DFT results

According to HSE06 on r2SCAN geometries, an O atom (bonded to 1 In, 1 Ga and 1 Zn; 3.25 Å from the defect) at an O vacancy (charge +2; the missing O was bonded to 1 In, 1 Ga and 2 Zn; nearest metals Ga at 2.0 Å, Zn at 2.1 Å, Zn at 2.2 Å, In at 2.4 Å and Ga at 3.5 Å) in amorphous InGaZnO4 (remark: such values missed their lab check; a learned potential made the glass) has a C_Q(¹⁷O) of 4.12 MHz.